First-principles data

DFT (LDA) predicts that a sodium substitutional on magnesium (Na_Mg) (site 2 of 2) in Mg₃V₂O₈ [No. 64] (1-in-6 replacement) (remark: doubtful: it includes the strain energy of another functional's geometry) has a substitution energy E_sub of 4.15 eV.
PET-OMat-S (machine-learned potential) gives Mg substituting for Li (site 1 of 2) in NaLi2InF6 [R3] (1 in 8) a substitution energy E_sub of -0.49 eV.
DFT-r2SCAN gives a manganese substitutional on indium (Mn_In) (site 1 of 2) in bixbyite In₂O₃ (1-in-16 replacement) a substitution energy E_sub of -0.09 eV.
DFT-HSE06 predicts that Pb substituting for Si (site 3 of 3) in Sr2Pd3ZnSi4 [C222] (1 in 12) has a substitution energy E_sub of 0.11 eV.
DFT-HSE06 gives a ruthenium substitutional on scandium (Ru_Sc) in Sc₄C₃ [No. 220] (1-in-16 replacement) (remark: doubtful: it includes the strain energy of another functional's geometry) a substitution energy E_sub of 2.80 eV.
DFT (LDA) gives a fluorine substitutional on oxygen (F_O) (site 1 of 4) in CdSn₃O₄ [No. 11] (1-in-16 replacement) (remark: doubtful: it includes the strain energy of another functional's geometry) a substitution energy E_sub of -1.42 eV.
DFT (LDA) gives a vanadium substitutional on aluminum in AlSb (1-in-16 replacement) a substitution energy E_sub of 2.14 eV.
PET-MAD-S 1.6 (machine-learned potential) predicts that an indium substitutional on bismuth (In_Bi) in La₄GeBiTe₂ [No. 10] (1-in-4 replacement) has a substitution energy E_sub of 2.64 eV.
revTPSS gives a phosphorus substitutional on sulfur (P_S) (3-fold site) in LaCr₆S₈ [No. 148] (1-in-16 replacement) (remark: doubtful: it includes the strain energy of another functional's geometry) a substitution energy E_sub of 1.59 eV.
r2SCAN+SOC gives Sn substituting for Mg (next to 4 Mg and 4 Zr) in Mg2ZrRh [F-43m] (1 in 16) a substitution energy E_sub of -0.99 eV.
SevenNet-0 (machine-learned potential) predicts that a lead substitutional on silicon (Pb_Si) (next to 4 Ge) in Sn₃Ge₈Si₃ [No. 1] (1-in-6 replacement) has a substitution energy E_sub of 0.68 eV.
PBEsol+D3(BJ) gives a lead substitutional on indium (Pb_In) (next to 2 P and 2 Te) in AgIn₃P₂Te₂ [No. 115] (1-in-12 replacement) (remark: doubtful: it includes the strain energy of another functional's geometry) a substitution energy E_sub of 1.18 eV.
DFT (LDA) predicts that a chlorine substitutional on selenium (Cl_Se) (site 2 of 3) in ordered GeS₀.₂₅Se₀.₇₅ [No. 7] (1-in-12 replacement) (remark: doubtful: it includes the strain energy of another functional's geometry) has a substitution energy E_sub of -0.41 eV.
DFT (LDA) predicts that a bromine substitutional on oxygen (Br_O) in ZnAl₂O₄ spinel (1-in-16 replacement) (remark: doubtful: it includes the strain energy of another functional's geometry) has a substitution energy E_sub of 7.48 eV.
DFT-PBEsol gives a lead substitutional on indium (Pb_In) in LiZrPdIn [No. 216] (1-in-8 replacement) a substitution energy E_sub of 0.80 eV.
DFT-HSE06 gives a manganese substitutional on silicon (Mn_Si) in Ta₂Si [No. 140] (1-in-8 replacement) (remark: doubtful: it includes the strain energy of another functional's geometry) a substitution energy E_sub of 2.91 eV.
PET-MAD-S 1.6 (machine-learned potential) gives a bismuth substitutional on tungsten (Bi_W) (site 1 of 3) in Ta₃W₃Mo [No. 8] (1-in-12 replacement) a substitution energy E_sub of 2.84 eV.
r2SCAN+rVV10 predicts that a lutetium substitutional on zirconium (Lu_Zr) in 1T-ZrTe₂ (1-in-9 replacement) (remark: doubtful: it includes the strain energy of another functional's geometry) has a substitution energy E_sub of -0.49 eV.
GAM gives Pd substituting for Ni in L12 PtNi3 [Pm-3m] (1 in 24) (remark: doubtful: it includes the strain energy of another functional's geometry) a substitution energy E_sub of 0.33 eV.
DFT (LDA) gives a silicon substitutional on germanium (Si_Ge) (site 1 of 2) in GeS₂ [No. 43] (1-in-12 replacement) (remark: doubtful: it includes the strain energy of another functional's geometry) a substitution energy E_sub of -1.00 eV.
rMS-RPBEl predicts that a mercury substitutional on aluminum (Hg_Al) (14-fold site) in ScTiCu₄Al₂ [No. 123] (1-in-8 replacement) (remark: doubtful: it includes the strain energy of another functional's geometry) has a substitution energy E_sub of 0.62 eV.
DFT-HSE06 predicts that an aluminum substitutional on gallium (Al_Ga) in LaPdGa [No. 157] (1-in-9 replacement) has a substitution energy E_sub of 0.07 eV.
DFT-PBEsol predicts that Pb substituting for Ag in Ag3Te [Pm-3m] (1 in 24) (remark: doubtful) has a substitution energy E_sub of 0.46 eV.
r2SCAN+D3(BJ)-ATM gives an antimony substitutional on silver (Sb_Ag) in AgNCO [No. 11] (1-in-8 replacement) (remark: doubtful: it includes the strain energy of another functional's geometry) a substitution energy E_sub of 1.44 eV.
MS0 gives an arsenic substitutional on phosphorus (As_P) in Ba₂ScP₂ [No. 15] (1-in-12 replacement) (remark: doubtful: it includes the strain energy of another functional's geometry) a substitution energy E_sub of 0.03 eV.
vdW-DF predicts that a platinum substitutional on palladium (Pt_Pd) (4-fold site) in BaPd₂P₂ [No. 67] (1-in-12 replacement) (remark: doubtful: it includes the strain energy of another functional's geometry) has a substitution energy E_sub of -0.02 eV.
DFT (LDA) gives K-site Rb (site 1 of 2) in monoclinic K<sub>2</sub>PbZrSe<sub>4</sub> [P2/m, monoclinic] (1 out of 8) (remark: doubtful: it includes the strain energy of another functional's geometry) a substitution energy E_sub of -0.05 eV.
DFT (LDA) gives Al substituting for Ti in Ag2Cu2TiS4 [I-42m] (1 in 4) (remark: doubtful: it includes the strain energy of another functional's geometry) a substitution energy E_sub of 2.67 eV.
DFT-HSE06 gives a niobium substitutional on zirconium (Nb_Zr) in HfZrMoZn [No. 99] (1-in-8 replacement) (remark: doubtful: it includes the strain energy of another functional's geometry) a substitution energy E_sub of 0.12 eV.
DFT-PBEsol predicts that a fluorine substitutional on nitrogen (F_N) (site 2 of 2) in Ta₅CN₄ [No. 187] (1-in-16 replacement) has a substitution energy E_sub of 2.37 eV.
DFT (LDA) predicts that Li substituting for Ni in NiCuGa4 [Fmmm] (1 in 4) (remark: doubtful: it includes the strain energy of another functional's geometry) has a substitution energy E_sub of 0.86 eV.
DFT-r2SCAN gives a zirconium substitutional on hafnium (Zr_Hf) in Hf₄CuSi [No. 124] (1-in-16 replacement) a substitution energy E_sub of -0.04 eV.